Computed values

1. CdCrRh$_4$Ga$_2$ [#123]: PBEsol (remark: doubtful: the average over energy may be far from the value at the Fermi level itself, and can even change the other way) N(E) within ~0.4 eV of E$_F$ 0.555 states/eV per atom